Computed values

Within PBE0-D3(BJ), gaseous Hf(NMe2)3(NiPr2) is found to have a dipole moment of 0.43 D, a HOMO energy of -5.59 eV, a theoretical HOMO-LUMO gap of 5.32 eV, a zero-point energy of 1149.8 kJ/mol, a standard entropy at 298 K of 718 J/(mol K) and a harmonic wavenumber of the strongest infrared band of 2958 cm-1.
Within r2SCAN ΔSCF on r2SCAN+rVV10 geometries, an N atom (bonded to 2 C and Ta, and to Ir of the surface; one of 3 alike) of intact adsorbed Ta(NMe2)5 on bare Ir(111) surface (θ = 0.98 nm⁻²) (remark: not checked against measurements; partly dissociated, with a bond stretched by over 18%) is found to have a core-level N 1s binding-energy shift (relative to N bonded to 2 C and Ta in gaseous Ta(NMe2)5, 1.45, 1.45 and 2.04 Å from its heavy neighbours, after adding the adsorbate-free surface's work function) of 1.27 eV, an initial-state part of the N 1s shift (relative to N bonded to 2 C and Ta in gaseous Ta(NMe2)5, 1.45, 1.45 and 2.04 Å from its heavy neighbours, after adding the adsorbate-free surface's work function) of 3.58 eV and a final-state (screening) part of the N 1s shift (relative to N bonded to 2 C and Ta in gaseous Ta(NMe2)5, 1.45, 1.45 and 2.04 Å from its heavy neighbours, after adding the adsorbate-free surface's work function) of -2.31 eV.
Within RPBE, Zn substituting for Si at the (110) twin boundary in MnP-type NiSi (one solute atom per 0.68 nm²) (remark: not checked against measurements; the fracture surfaces are metastable) is found to have a Rice-Wang change in the work of separation per solute atom (negative if embrittling) (solute at its most stable site on either fracture surface) of -0.03 eV.
The band of the Si-O stretch of OH bonded to Si (mixed with the motion of the slab's own bonds; the higher in wavenumber of 2 such; one mode per cell) at the reacting site before the step O-H* + SiCl4 → O-SiCl3* + HCl on a-SiO2 surface at a coverage of 4.1 OH/nm² (1.5 nm² surface cell) was studied in PBEsol (remark: one small patch, and a learned potential made the glass), where its mean length of the stretching bonds equals 1.629 Å.
Interstitial H next to interstitial H in h-BN (space group P63/mmc) (at the measured lattice, charge -1, spin 1/2, about C2h symmetry, nucleus: B with 1 H at 1.41 Å and 3 N at 1.49 to 1.50 Å, 1.41 Å from the atom with the most spin, mean of 2 alike) was studied in r2SCAN on HSE06 geometries (remark: this charge is never the stable one), where its quadrupole coupling eQVzz/h of ¹¹B equals 1.46 MHz and its net spin on the atom (in its Voronoi cell) equals 0.119 electrons.
Within PBE0-D3(BJ)//ωB97X-D3(BJ), the gas-phase reaction SiHCl3 + (CH3)2NNH2 → SiHCl2NHN(CH3)2 + HCl (remark: the same calculation in ωB97M-V missed its lab check on activation energies) is found to have an activation enthalpy at 298 K (from separated reactants, singlet path) of 39.0 kJ/mol.
Within r2SCAN-D4//ωB97X-D3(BJ), the gas-phase ion-pair formation e⁻ + GeH2Et → GeH2⁻ + C2H5⁺ + e⁻ (remark: not checked against measurements) is found to have a thermochemical threshold energy at 0 K of 9.00 eV.
t-phase Hf0.5Zr0.5O2 (space group P42/nmc) with 6.25 cation% Ca and 6.25 cation% W (zero pressure, one Hf14Zr14Ca2W2O64 SQS) was studied in HSE06 on r2SCAN+rVV10 geometries (remark: not checked against measurements; the tetragonal cell is distorted, and is tetragonal only on average), where its theoretical band gap (counting any defect levels) equals 4.30 eV.
A surface Ge atom (bonded to 3 Ge; 0.7 Å below the surface's top heavy atom; one of 3 alike) of bare Ge(111), with adatoms and rest atoms (2×2) was studied in PBEsol ΔSCF on r2SCAN+rVV10 geometries (remark: the real surface's full reconstruction is left out; a 3p hole stands in for the 3d one), where its core-level Ge 3d5/2 binding energy (from the vacuum level, calibrated to one measured line) equals 33.17 eV and its core-level Ge 3d5/2 binding-energy shift (relative to the substrate's own line) equals -0.69 eV.
A F interstitial in diamond cubic Si (space group Fd-3m) (charge +1, C2 symmetry, local vibrational mode: the only one, an asymmetric Si-F-Si stretch) was studied in r²SCAN, where its share of the mode's kinetic energy (on the defect's F) equals 0.81, its share of the mode's kinetic energy (on a Si 1.75 Å from the defect's F, the higher in share of 2 such) equals 0.07, its share of the mode's kinetic energy (on a Si 1.75 Å from the defect's F, the lower in share of 2 such) equals 0.07 and its angle of the motion from a ⟨111⟩ direction (for the defect's F) equals 0 degrees.
a vacuum-separated ZrO2 (011) slab containing 8 cation planes and constructed from the non-centrosymmetric orthorhombic structure (space group Pca2_1) (Ps along c, 2 × (OH⁻ on the + face, H⁺ on the − face) adsorbed per cell of area 38 Å²) was studied in one-shot HSE06 on r2SCAN+rVV10 orbitals and geometries (remark: this method missed its lab check; sensitive to the arrangement of H; the k-mesh can miss a band edge), where its ionisation energy (from the bulk band edge, polarization's positive face) equals 6.61 eV and its ionisation energy (from the bulk band edge, polarization's negative face) equals 6.05 eV.
gaseous Co(MeCp)(C4H6) (C4H6: butadiene) was studied in PBE0-D3(BJ), where its dipole moment equals 1.08 D, its HOMO energy equals -5.68 eV, its theoretical HOMO-LUMO gap equals 5.33 eV, its zero-point energy equals 528.9 kJ/mol, its standard entropy at 298 K equals 415 J/(mol K) and its harmonic wavenumber of the strongest infrared band equals 837 cm-1.
As incorporated on the Al sublattice in corundum (Al2O3) (charge -3, spin 1/2, about C1 symmetry, nucleus: O with 3 Al at 1.77 to 1.84 Å, 2.35 Å from the atom with the most spin) was studied in PBEsol on HSE06 geometries (remark: this charge is never the stable one), where its isotropic ¹⁷O hyperfine coupling a equals -93.2 MHz, its axial ¹⁷O hyperfine coupling b (A∥ = a + 2b) equals -15.6 MHz, its quadrupole coupling eQVzz/h of ¹⁷O equals 3.06 MHz and its net spin on the atom (in its Voronoi cell) equals 0.106 electrons.
monoclinic P21/c ZrO2 co-doped with Gd (6.25%) and Nb (6.25%) on the cation sublattice (zero pressure, one Zr28Gd2Nb2O64 SQS) was studied in PBEsol (remark: not checked against measurements), where its energy relative to the polar Pca21 phase equals -43.5 meV per formula unit.
Within harmonic transition-state theory on r2SCAN+rVV10//rev-vdW-DF2, the conversion of adsorbed CH2 and adsorbed oxygen into adsorbed CH and adsorbed OH on Co(0001) (remark: the same calculation in rev-vdW-DF2 missed its lab check on barriers) is found to have a log10 of the forward rate constant in s⁻¹ (200 °C, per site at unit coverages) of 2.8, a log10 of the forward rate constant in s⁻¹ (300 °C, per site at unit coverages) of 4.6, a log10 of the forward rate constant in s⁻¹ (400 °C, per site at unit coverages) of 5.9 and a log10 of the backward rate constant in s⁻¹ (300 °C, per site at unit coverages) of 3.8.
Within r²SCAN, a freestanding 4.98-nm-thick (111)-oriented thin film of Ag (space group Fm-3m) (21 monolayers) is found to have a density of states at the Fermi level of 0.265 states/(eV atom).
Within HISS, Co on Ga's site in InGaZnO4 (space group P2/m) (with its cations ordered, net spin 3 μB at charge +1 and 4 μB at charge 0) (remark: the spin is unsure; a lower electronic state was found; such values missed their lab check) is found to have an emission width at 0 K (electron capture at charge +1) of 0.60 eV.
an Si2=N• dangling bond near the Si4O5N2/Si(001) interface (d_int = 4.5 Å (in a-Si4O5N2, from interface #2)) was studied in HSE06 (remark: one site in one model; this method missed its lab check), where its isotropic N-14 hyperfine coupling of the atom with the most spin (charge state 0) equals 23.9 MHz.
Within r²SCAN, decohesion at a (111) layer of cobalt atoms substituting for aluminum in Al (space group Fm-3m) (3.63 Co atoms/nm² (1 per 4 primitive surface cells), charge-neutral supercell, cleaved between atomic layers 2.30 Å apart) is found to have a rigid separation energy (at a rigid opening of 0.25 Å) of 0.176 J/m², a rigid separation energy (at a rigid opening of 0.45 Å) of 0.468 J/m², a rigid separation energy (at a rigid opening of 0.51 Å) of 0.563 J/m², a rigid separation energy (at a rigid opening of 0.65 Å) of 0.782 J/m², a rigid separation energy (at a rigid opening of 0.9 Å) of 1.129 J/m² and a rigid separation energy (at a rigid opening of 1.4 Å) of 1.593 J/m².
Within r2SCAN+rVV10//rev-vdW-DF2, Al(N(CH3)2)3 adspecies on the (110) surface of Al/Co-terminated CoAl (remark: the same calculation in rev-vdW-DF2 missed its lab check; the slab's lower magnetic state isn't used) is found to have an adsorption energy (negative if bound) of -2.65 eV and a formation energy (against Al(s), CH4(g), NH3(g) and H2(g)) of 3.07 eV.
Within LAK + Boltzmann transport, N-adsorbed hcp Ru(10-10) surface with one N adatom per surface cell (terminated with the top layer 0.78 Å above the second layer, surface cell area 92 Å²) (remark: the same calculation in r2SCAN missed its lab check) is found to have a diffuseness 1 - p of electron scattering (share of drift momentum lost, 0 if specular) of 0.728, an added resistivity times thickness per surface of a thick film (averaged over current directions) of 4.92 μΩ cm nm, an added resistivity times thickness per surface of a thick film (current along [1-210]) of 6.29 μΩ cm nm, an added resistivity times thickness per surface of a thick film (current along [0001]) of 3.55 μΩ cm nm, a diffuse-scattering cross-section per defect of 25.1 Å² and a rise in resistivity times thickness over the clean surface's, scaled to one defect per nm² of 1.70 μΩ cm nm.
Within optB88-vdW//rev-vdW-DF2, an adlayer of NiCp on Ni-terminated δ-Ni2Si(100) (axes b < a < c) (1.05 nm² cell) (remark: not checked against measurements; lies above a mixture of thinner and denser layers in rev-vdW-DF2) is found to have a mean formation energy per adsorbate (2.9 per nm², against Ni(s), CH4(g) and H2(g)) of 4.82 eV.
Sn incorporated on the As sublattice in alpha-As2Se3 (4e site, 3-fold Se coordination, ⟨d⟩ = 2.42 Å) was studied in HSE06 (remark: not checked against measurements), where its highest stable charge equals 1 e and its lowest stable charge equals -1 e.
Within r2SCAN+rVV10, tetrakis(dimethylamido)hafnium adsorbed on clean a-HfO2 surface (surface cell area 1.19 nm²) (remark: one patch of a glass that a learned potential made; the adsorbed molecule has a nearly broken bond) is found to have a change in the cell's dipole moment on adsorption (positive if its positive end points outward) of 0.72 e Å, a zero-point correction to the adsorption energy of 0.17 eV and a harmonic entropy of adsorption (250 °C, 1 bar) of -295 J/(mol K).
A freestanding 0.47-nm-thick (10-10)-oriented thin film of Os (space group P6_3/mmc) (conduction along [1-210] at 300 K, 4 layers of atoms, each face ending in Os and cut 0.79 Å above the layer beneath) was studied in PBEsol on rescaled r2SCAN geometries (remark: not checked against measurements), where its ballistic conductance per width equals 8.92 G₀/nm, its ballistic conductance per cross-sectional area equals 1.46 ×10¹⁵ S/m², its ratio to the bulk's ballistic conductance per area equals 1.23 and its ratio to the bulk's conductivity (at the same constant relaxation time) equals 0.854.
Within ωB97M-V//ωB97X-D3(BJ), the gas-phase dissociation SiF(OH)2⁻ → SiF(OH) + OH⁻ (remark: not checked against measurements) is found to have a dissociation energy at 0 K of 3.26 eV.
Cl substituting for Al at the coincidence interface of Al-terminated θ-CuAl2(001) with two sheets of graphene (one solute atom per 1.08 nm², matched at 3:20 surface cells, rotated by 15°, graphene strained by 3.5% and -0.4%) was studied in r2SCAN+rVV10 (remark: not checked against measurements; an idealized interface, with no sites tried inside the graphene), where its free-surface segregation energy from a substitutional site in bulk CuAl2 (negative if bound) (solute on the CuAl2 fracture surface) equals -3.18 eV.
Within r²SCAN, vacancy on the N sublattice at a threading edge dislocation (Burgers vector a) of AlN (space group P6_3mc) (Burgers vector 1/3⟨11-20⟩, line along [0001], glide plane (1-100), core structure: 4 ring, one defect per 10.0 Å of line) (remark: this method missed its lab check in Si; may include the metastable core's own relaxation) is found to have a binding energy to the dislocation (positive if they attract, charge +1) of 2.37 eV, a binding energy to the dislocation (positive if they attract, charge +3) of 4.20 eV, a binding energy to the dislocation (positive if they attract, charge +2) of 3.71 eV, a binding energy to the dislocation (positive if they attract, charge 0) of 3.52 eV and a binding energy to the dislocation (positive if they attract, charge -1) of 4.85 eV.
Within HSE06, a Si dangling bond (backed by three O) with added OH near the interface of SiO2 on Si0.75Ge0.25(110) strained to Si (4.3 Å into the amorphous SiO2 from interface 2) (remark: one site in one model; the site was built around H, so may be tight; a lower structure may be missing; not checked against measurements) is found to have a passivation reaction energy (negative if exothermic) exchanging atoms with O2 molecules and H2 molecules (Fermi level at mid-gap of Si0.75Ge0.25) of -5.43 eV and a passivation reaction energy (negative if exothermic) from H2O, releasing 1/2 H2 (Fermi level at mid-gap of Si0.75Ge0.25) of -2.81 eV.
Within rev-vdW-DF2//r2SCAN+rVV10, the reaction MoCl5 → MoCl4* + Cl* at a full inhibitor layer of trimethylamine (bound by NMe3 → C3H8N* + ½ H2; 3.3 per nm²) on pristine Mo(110) (surface cell area 1.54 nm²) (remark: not checked against measurements; the inhibitors move aside, over an unknown barrier) is found to have a transition-state energy (relative to the separated reactants) of -3.95 eV, an activation barrier (from the adsorbed state) of 0.04 eV and a reaction energy (from the separated reactants to the adsorbed products) of -4.18 eV.
The coherent twin boundary on (111) in InSb (space group F-43m) (a rotation twin, under 2% compressive biaxial strain in the plane) was studied in LDA on r2SCAN geometries (remark: not checked against measurements), where its fault energy equals 14.3 mJ/m².
solid Ru(C12H13)(C5Me5) (C12H13 has SMILES CC1(C)C=CC=C2C=CC=C[C-]21) (molecular crystal, space group P21/c, 4 formula units per primitive cell) was studied in r2SCAN-D4//rev-vdW-DF2 (remark: the same calculation in rev-vdW-DF2 missed its lab check on differences between like compounds), where its static sublimation energy (no vibrations) equals 101.9 kJ/mol, its sublimation enthalpy at 298 K (estimated as the static energy minus 2RT) equals 96.9 kJ/mol and its D4 dispersion part of the static sublimation energy equals 76.2 kJ/mol.